{"formula": "amorphous form of Ga2O3", "case": "O atom (bonded to 3 Ga at 1.95 to 2.06 Å), defect-free, melt-quenched sample 3", "xc": "r2SCAN meta-GGA", "remark": "such values missed their lab check; a learned potential made the glass", "¹⁷O quadrupolar coupling constant C_Q [MHz]": 3.75, "EFG tensor asymmetry": 0.76}
{"formula": "amorphous In-Ga-Zn oxide (In:Ga:Zn = 2:2:1)", "case": "O atom (bonded to 1 In and 2 Ga; 3.50 Å from the defect) at interstitial H (charge +1; as a hydroxyl; nearest metals Ga at 2.3 Å, Zn at 2.6 Å, Ga at 2.9 Å, In at 3.1 Å and Ga at 3.2 Å)", "xc": "LAK on r2SCAN geometries", "remark": "such values missed their lab check; a learned potential made the glass; includes a lasting rearrangement of the glass", "¹⁷O quadrupolar coupling constant C_Q [MHz]": 5.35}
{"formula": "underdense amorphous InGaZnO4 of density 5.24 g/cm³", "case": "O atom (bonded to 1 In and 2 Ga; 3.16 Å from the defect) at an O vacancy (charge 0; the missing O was bonded to 2 In and 2 Zn; nearest metals In at 1.7 Å, Zn at 1.9 Å, In at 2.1 Å, Zn at 2.1 Å and Ga at 3.4 Å)", "xc": "LAK on r2SCAN geometries", "remark": "such values missed their lab check; a learned potential made the glass", "¹⁷O quadrupolar coupling constant C_Q [MHz]": 4.47}
{"formula": "amorphous InGaZnO_x (In/Ga/Zn molar ratio 4/2/3)", "case": "O atom (bonded to 2 In and 2 Zn; 2.62 Å from the defect) at an O vacancy holding one H (charge -1; as H on metal; the missing O was bonded to 3 In and 1 Zn; nearest metals In at 1.9 Å, In at 2.2 Å, In at 2.2 Å, In at 2.4 Å and Zn at 2.9 Å)", "xc": "r2SCAN meta-GGA", "remark": "such values missed their lab check; a learned potential made the glass; it may ionize in a larger cell; metals trap two of the electrons, and in HSE06 such forms are almost never as stable as charge +1", "¹⁷O quadrupolar coupling constant C_Q [MHz]": 2.94, "EFG tensor asymmetry": 0.80}
{"formula": "amorphous In-Ga-Zn oxide (In:Ga:Zn = 3:1:1)", "case": "O atom (bonded to 3 In and 1 Zn at 2.02 to 2.28 Å), defect-free, quenched sample 3", "xc": "LAK on r2SCAN geometries", "remark": "such values missed their lab check; a learned potential made the glass", "¹⁷O quadrupolar coupling constant C_Q [MHz]": -1.93}
{"formula": "amorphous In-Zn oxide (In:Zn = 2:1)", "case": "O atom (bonded to 3 In; 3.81 Å from the defect) at an O vacancy (charge +2; the missing O was bonded to 3 In; nearest metals In at 2.2 Å, In at 2.4 Å, In at 2.6 Å, In at 3.2 Å and Zn at 3.3 Å)", "xc": "HSE06 on r2SCAN geometries", "remark": "such values missed their lab check; a learned potential made the glass", "¹⁷O quadrupolar coupling constant C_Q [MHz]": 5.67}
{"formula": "amorphous InGaZnO_x (In/Ga/Zn molar ratio 2/1/1)", "case": "O atom (bonded to 1 In, 1 Ga and 2 Zn at 1.90 to 2.28 Å), defect-free, melt-quenched sample 5", "xc": "HSE06 on r2SCAN geometries", "remark": "such values missed their lab check; a learned potential made the glass", "¹⁷O quadrupolar coupling constant C_Q [MHz]": -1.94}
{"formula": "amorphous InGaZnO_x (In/Ga/Zn molar ratio 1/1/2)", "case": "O atom (bonded to 1 In and 2 Ga; 3.41 Å from the defect) at an O vacancy holding one H (charge -1; as H on metal; the missing O was bonded to 2 Ga and 1 Zn; nearest metals In at 1.8 Å, Zn at 2.1 Å, Ga at 2.7 Å, In at 3.0 Å and Ga at 3.1 Å)", "xc": "LAK on r2SCAN geometries", "remark": "such values missed their lab check; a learned potential made the glass; it may ionize in a larger cell; metals trap two of the electrons, and in HSE06 such forms are almost never as stable as charge +1", "¹⁷O quadrupolar coupling constant C_Q [MHz]": -3.20}
{"formula": "amorphous In-Zn-O with In:Zn = 1:1", "case": "O atom (bonded to 1 In and 2 Zn; 2.93 Å from the defect) at an O vacancy holding one H (charge -1; as H on metal; the missing O was bonded to 2 In and 1 Zn; nearest metals In at 1.9 Å, Zn at 2.1 Å, In at 2.2 Å, In at 3.2 Å and Zn at 3.6 Å)", "xc": "HSE06 on r2SCAN geometries", "remark": "such values missed their lab check; a learned potential made the glass; the structure isn't a minimum in HSE06; it may ionize in a larger cell; metals trap two of the electrons, and in HSE06 such forms are almost never as stable as charge +1", "¹⁷O quadrupolar coupling constant C_Q [MHz]": 4.52}
{"formula": "amorphous InGaZnO_x (In/Ga/Zn molar ratio 10/1/1)", "case": "O atom (bonded to 3 In; to 3 In and 1 Zn without the defect; 3.49 Å from the defect) at interstitial H (charge -1; as H on metal; nearest metals In at 1.8 Å, In at 1.8 Å, In at 3.2 Å, In at 3.3 Å and In at 3.5 Å)", "xc": "LAK on r2SCAN geometries", "remark": "such values missed their lab check; a learned potential made the glass; usually not the lowest form at this charge; includes a lasting rearrangement of the glass", "¹⁷O quadrupolar coupling constant C_Q [MHz]": 2.40}
{"formula": "amorphous In-Ga-Zn oxide (In:Ga:Zn = 1:1:4)", "case": "O atom (bonded to 1 In, 1 Ga and 1 Zn; to 1 In, 1 Ga and 2 Zn without the defect; 1.99 Å from the defect) at interstitial H (charge -1; as a hydroxyl; nearest metals Zn at 2.5 Å, In at 2.5 Å, Zn at 2.6 Å, Zn at 2.6 Å and In at 2.7 Å)", "xc": "LAK on r2SCAN geometries", "remark": "such values missed their lab check; a learned potential made the glass; it may ionize in a larger cell; metals trap two of the electrons, and in HSE06 such forms are almost never as stable as charge +1; includes a lasting rearrangement of the glass", "¹⁷O quadrupolar coupling constant C_Q [MHz]": 4.04}
{"formula": "amorphous In-Ga-O with In:Ga = 3:1", "case": "O atom (bonded to 3 In and 1 Ga; 2.94 Å from the defect) at an O vacancy holding two H (charge 0; as two H on metals; the missing O was bonded to 1 In and 2 Ga; nearest metals Ga at 1.8 Å, In at 2.2 Å, Ga at 2.5 Å, Ga at 2.9 Å and Ga at 3.5 Å)", "xc": "LAK on r2SCAN geometries", "remark": "such values missed their lab check; a learned potential made the glass", "¹⁷O quadrupolar coupling constant C_Q [MHz]": 2.56}
{"formula": "amorphous In-Zn-O with In:Zn = 1:2", "case": "O atom (bonded to 1 In and 3 Zn at 1.91 to 2.21 Å), defect-free, melt-quenched sample 2", "xc": "HSE06 on r2SCAN geometries", "remark": "such values missed their lab check; a learned potential made the glass", "¹⁷O quadrupolar coupling constant C_Q [MHz]": 5.00}
{"formula": "amorphous In-Ga-Zn oxide (In:Ga:Zn = 5:1:3)", "case": "O atom (bonded to 3 In at 2.11 to 2.14 Å), defect-free, quenched sample 2", "xc": "HSE06 on r2SCAN geometries", "remark": "such values missed their lab check; a learned potential made the glass", "¹⁷O quadrupolar coupling constant C_Q [MHz]": 4.98}
{"formula": "amorphous In-Ga-O with In:Ga = 1:1", "case": "O atom (bonded to 3 Ga at 1.83 to 2.05 Å) (the lower in coupling of 2 such), defect-free, melt-quenched sample 3", "xc": "LAK on r2SCAN geometries", "remark": "such values missed their lab check; a learned potential made the glass", "¹⁷O quadrupolar coupling constant C_Q [MHz]": 4.49}
{"formula": "amorphous In-Ga-Zn oxide (In:Ga:Zn = 1:2:1)", "case": "O atom (bonded to 1 In, 1 Ga and 1 Zn; to 1 In, 1 Ga and 2 Zn without the defect; 3.18 Å from the defect) at an O vacancy (charge +2; the missing O was bonded to 1 In and 2 Ga; nearest metals Ga at 2.1 Å, In at 2.4 Å, Ga at 2.5 Å, Ga at 3.2 Å and Ga at 3.4 Å)", "xc": "r2SCAN meta-GGA", "remark": "such values missed their lab check; a learned potential made the glass", "¹⁷O quadrupolar coupling constant C_Q [MHz]": 2.36, "EFG tensor asymmetry": 0.82}
{"formula": "amorphous In-Ga oxide (In:Ga = 1:5)", "case": "O atom (bonded to 1 In and 2 Ga; 2.92 Å from the defect) at an O vacancy (charge 0; the missing O was bonded to 3 Ga; nearest metals Ga at 1.5 Å, Ga at 1.6 Å, Ga at 2.3 Å, In at 3.1 Å and Ga at 3.4 Å)", "xc": "HSE06 on r2SCAN geometries", "remark": "such values missed their lab check; a learned potential made the glass; the sign means little, as η is near 1", "¹⁷O quadrupolar coupling constant C_Q [MHz]": 5.67}
{"formula": "amorphous InGaZnO_x (In/Ga/Zn molar ratio 4/1/1)", "case": "O atom (bonded to 3 In and 1 Ga; 3.53 Å from the defect) at interstitial H (charge -1; as a hydroxyl; nearest metals Zn at 2.5 Å, In at 2.8 Å, In at 2.8 Å, Ga at 3.0 Å and Ga at 3.1 Å)", "xc": "LAK on r2SCAN geometries", "remark": "such values missed their lab check; a learned potential made the glass; it may ionize in a larger cell; metals trap two of the electrons, and in HSE06 such forms are almost never as stable as charge +1", "¹⁷O quadrupolar coupling constant C_Q [MHz]": -2.13}
{"formula": "amorphous Ga-Zn-O with Ga:Zn = 1:2", "case": "O atom (neighbours Ga at 1.87 Å (which has 4 O), Zn at 1.97 Å (4 O), Zn at 2.02 Å (4 O), Zn at 2.05 Å (4 O); 3.07 Å from the defect) at an O vacancy holding one H (charge +1; as H on metal; the missing O was bonded to 4 Zn; nearest metals Zn at 1.8 Å, Zn at 2.0 Å, Zn at 2.5 Å, Zn at 3.0 Å and Ga at 3.0 Å)", "xc": "r2SCAN meta-GGA", "remark": "such values missed their lab check; a learned potential made the glass", "¹⁷O quadrupolar coupling constant C_Q [MHz]": 1.99, "EFG tensor asymmetry": 0.24}
{"formula": "amorphous In-Ga-Zn oxide (In:Ga:Zn = 2:1:2)", "case": "O atom (bonded to 2 In, 1 Ga and 1 Zn at 1.98 to 2.28 Å), defect-free, quenched sample 4", "xc": "r2SCAN meta-GGA", "remark": "such values missed their lab check; a learned potential made the glass", "¹⁷O quadrupolar coupling constant C_Q [MHz]": 3.35, "EFG tensor asymmetry": 0.51}
{"formula": "amorphous In-Ga-Zn oxide (In:Ga:Zn = 1:3:6)", "case": "O atom (bonded to 1 Ga and 3 Zn at 1.86 to 2.47 Å), defect-free, quenched sample 4", "xc": "LAK on r2SCAN geometries", "remark": "such values missed their lab check; a learned potential made the glass", "¹⁷O quadrupolar coupling constant C_Q [MHz]": 2.63}
{"formula": "amorphous In-Zn-O with In:Zn = 5:1", "case": "O atom (bonded to 3 In and 1 Zn at 1.99 to 2.28 Å), defect-free, melt-quenched sample 2", "xc": "r2SCAN meta-GGA", "remark": "such values missed their lab check; a learned potential made the glass", "¹⁷O quadrupolar coupling constant C_Q [MHz]": -2.30, "EFG tensor asymmetry": 0.35}
{"formula": "amorphous InGaZnO_x (In/Ga/Zn molar ratio 3/1/2)", "case": "O atom (bonded to 2 In, 1 Ga and 1 Zn; 2.66 Å from the defect) at interstitial H (charge +1; as a hydroxyl; nearest metals Ga at 2.4 Å, In at 2.6 Å, In at 2.6 Å, Zn at 2.7 Å and In at 2.8 Å)", "xc": "r2SCAN meta-GGA", "remark": "such values missed their lab check; a learned potential made the glass", "¹⁷O quadrupolar coupling constant C_Q [MHz]": -2.28, "EFG tensor asymmetry": 0.63}
{"formula": "amorphous InGaZnO_x (In/Ga/Zn molar ratio 1/3/2)", "case": "O atom (bonded to 1 In, 1 Ga and 1 Zn; 3.66 Å from the defect) at interstitial H (charge +1; as a hydroxyl; nearest metals Ga at 2.4 Å, In at 2.7 Å, In at 2.7 Å, Ga at 3.0 Å and Zn at 3.3 Å)", "xc": "LAK on r2SCAN geometries", "remark": "such values missed their lab check; a learned potential made the glass", "¹⁷O quadrupolar coupling constant C_Q [MHz]": 4.79}
{"formula": "amorphous form of In2O3", "case": "O atom (bonded to 4 In at 2.08 to 2.23 Å), defect-free, melt-quenched sample 1", "xc": "r2SCAN with semicore states", "remark": "such values missed their lab check; a learned potential made the glass", "¹⁷O quadrupolar coupling constant C_Q [MHz]": -2.80}
{"formula": "amorphous In-Ga oxide (In:Ga = 1:2)", "case": "O atom (bonded to 3 In and 1 Ga; 3.35 Å from the defect) at an O vacancy (charge +2; the missing O was bonded to 2 In and 2 Ga; nearest metals In at 2.1 Å, Ga at 2.4 Å, Ga at 2.5 Å, In at 2.5 Å and Ga at 3.6 Å)", "xc": "r2SCAN meta-GGA", "remark": "such values missed their lab check; a learned potential made the glass; the sign means little, as η is near 1", "¹⁷O quadrupolar coupling constant C_Q [MHz]": 1.79, "EFG tensor asymmetry": 0.96}